## AuAg2Sb4 in C2/m, #12
DFT-HSE06 results
density of states within about 0.2 eV of the Fermi energy: 0.394 states/eV per atom

## Ni2TiHfGe4 in P4mm, #99
mBEEF results
density of states within about 0.2 eV of the Fermi energy: 0.666 states/eV per atom

## AlCuPt2 in P2/m, #10
v2-sregTM results
density of states within about 0.2 eV of the Fermi energy: 0.488 states/eV per atom
mean magnitude of the group velocity on the Fermi surface: 5.066 10⁵ m/s

## MoTa2TiO6 in R3, #146
MS-PBEl results
density of states within about 0.2 eV of the Fermi energy: 0.235 states/eV per atom
spin polarization around the Fermi energy: 84.97 %
largest atomic spin magnetic moment: 0.929 Bohr magnetons

## Zn2IrMgO6 in R3, #146
MS1 results
density of states within about 0.2 eV of the Fermi energy: 0.630 states/eV per atom

## Al3Ti2Hf2 in P6/mmm, #191, uniaxial [1-100] strain of +1.5%
LAK results
density of states within about 0.2 eV of the Fermi energy: 0.401 states/eV per atom

## Mo2VTi2 in R-3m, #166, at 4 GPa
DFT (LDA) results
density of states within about 0.2 eV of the Fermi energy: 1.266 states/eV per atom

## Fe2Pt7 in P-31m
OFR2 results
density of states within about 0.2 eV of the Fermi energy: 0.833 states/eV per atom
spin polarization around the Fermi energy: -23.47 %
largest atomic spin magnetic moment: 3.190 Bohr magnetons

## Ga5NiLa in P4/mmm, #123
PBEsol+SOC results
density of states within about 0.2 eV of the Fermi energy: 0.413 states/eV per atom

## CaBe2Ge2-type Ir2YSi2, uniaxial [001] strain of +2.4%
vdW-DF-C09 results
density of states within about 0.2 eV of the Fermi energy: 0.541 states/eV per atom

## SnCr2FeO6 in R3, #146
BEEF-vdW results
density of states within about 0.2 eV of the Fermi energy: 0.503 states/eV per atom
spin polarization around the Fermi energy: 100 %
largest atomic spin magnetic moment: 3.559 Bohr magnetons

## Nb2Ti3C4 in C2/m, #12, ε_biax = -3.6% in the (010) plane, all other strains zero
DFT-r2SCAN results
density of states within about 0.2 eV of the Fermi energy: 0.327 states/eV per atom
elastic strain energy: 60.51 meV per atom
mean in-plane normal stress in the tension-positive convention: -24.87 GPa

## PtPdLa2Ge2N2 in P-4m2, #115, uniaxial [110] strain of -0.8%
DFT-PBEsol results
density of states within about 0.2 eV of the Fermi energy: 0.378 states/eV per atom
elastic strain energy: 0.503 meV per atom
uniaxial normal stress (compression negative): -1.248 GPa

## TiAgCa4N2 in Amm2, #38, at the lattice parameters of Ca4AgSnN2
DFT-r2SCAN results
density of states within about 0.2 eV of the Fermi energy: 0.314 states/eV per atom
spin polarization around the Fermi energy: 11.89 %
largest atomic spin magnetic moment: 1.735 Bohr magnetons

## IrCr5 in P4/mmm, #123, ε_biax = +3% in the (001) plane, all other strains zero
DFT-r2SCAN results
remark: doubtful
density of states within about 0.2 eV of the Fermi energy: 0.593 states/eV per atom
spin polarization around the Fermi energy: 64.69 %
largest atomic spin magnetic moment: 2.225 Bohr magnetons

## NiCoZr2Sb2 in P-4m2, #115
PBEsol+SOC results
density of states within about 0.2 eV of the Fermi energy: 0.454 states/eV per atom

## Pb2Li2YCa in P-3m1, #164, at the lattice parameters of CaYLi2Sn2
vdW-DF2 results
density of states within about 0.2 eV of the Fermi energy: 0.458 states/eV per atom

## HfNbGaC in Pm, on the lattice of TaNbGaC
DFT-PBEsol results
density of states within about 0.2 eV of the Fermi energy: 0.365 states/eV per atom

## Cd5Ni2Zr in I4/mmm, #139
DFT-r2SCAN results
density of states within about 0.2 eV of the Fermi energy: 0.496 states/eV per atom

## Al2Li5Ca2 in P4/mmm, #123
DFT-r2SCAN results
remark: doubtful
density of states within about 0.2 eV of the Fermi energy: 0.478 states/eV per atom

## AgF2 in Immm, +4.5% biaxial strain in the (010) plane
MS-B86bl results
density of states within about 0.2 eV of the Fermi energy: 0.509 states/eV per atom
mean magnitude of the group velocity on the Fermi surface: 2.379 10⁵ m/s

## Ga2ZnCuZr4 in R-3m, #166
DFT-PBEsol results
density of states within about 0.2 eV of the Fermi energy: 0.753 states/eV per atom

## InCd2Sc3 in P4/mmm, #123, under biaxial strain of -1.2% in the (100) plane
DFT-r2SCAN results
density of states within about 0.2 eV of the Fermi energy: 0.847 states/eV per atom
elastic strain energy: 1.357 meV per atom
mean in-plane normal stress in the tension-positive convention: -0.719 GPa

## NiPd6Co2 in Fmmm, #69, ε_biax = +1.5% in the (001) plane, all other strains zero
DFT-r2SCAN results
density of states within about 0.2 eV of the Fermi energy: 0.777 states/eV per atom
spin polarization around the Fermi energy: -57.41 %
largest atomic spin magnetic moment: 2.257 Bohr magnetons
elastic strain energy: 6.719 meV per atom
mean in-plane normal stress in the tension-positive convention: 5.116 GPa

## Fe3Mn in P2/m, #10
DFT-r2SCAN results
density of states within about 0.2 eV of the Fermi energy: 0.657 states/eV per atom
mean magnitude of the group velocity on the Fermi surface: 3.410 10⁵ m/s
spin polarization around the Fermi energy: 41.07 %
largest atomic spin magnetic moment: 2.405 Bohr magnetons

## Co3Pd in P63/mmc, spins ferromagnetic
v2-sregTM results
density of states within about 0.2 eV of the Fermi energy: 0.591 states/eV per atom
spin polarization around the Fermi energy: -53.40 %
largest atomic spin magnetic moment: 1.876 Bohr magnetons

## IrBaK2O5 in Immm, #71, under biaxial strain of +1% in the (001) plane
LAK results
density of states within about 0.2 eV of the Fermi energy: 0.688 states/eV per atom

## TiPt2Al in P4/mmm
DFT-PBEsol results
density of states within about 0.2 eV of the Fermi energy: 0.650 states/eV per atom
mean magnitude of the group velocity on the Fermi surface: 3.746 10⁵ m/s
Voigt–Reuss–Hill shear modulus: 81.10 GPa
E_VRH: 215.8 GPa
elastic constant C11: 300.8 GPa
elastic constant C12: 141.0 GPa

## AlZnSr6 in Cmmm, #65
DFT-PBEsol results
density of states within about 0.2 eV of the Fermi energy: 0.833 states/eV per atom

## Fe3Si in Fm-3m, -2.4% uniaxial strain along [001]
DFT (LDA) results
density of states within about 0.2 eV of the Fermi energy: 1.087 states/eV per atom
mean magnitude of the group velocity on the Fermi surface: 1.678 10⁵ m/s
spin polarization around the Fermi energy: 39.62 %
largest atomic spin magnetic moment: 2.312 Bohr magnetons
observed: unstrained Fe3Si (DO3, Fm-3m): ordered moment 2.23 μB (for Fe, D site, 8 nearest Fe neighbours, neutron diffraction)

## Am2O2BrCl in P4mm, #99
DFT-r2SCAN results
remark: doubtful
density of states within about 0.2 eV of the Fermi energy: 0.705 states/eV per atom
spin polarization around the Fermi energy: 100 %

## AlRu7 in P-6m2, #187
DFT-PBEsol results
density of states within about 0.2 eV of the Fermi energy: 0.775 states/eV per atom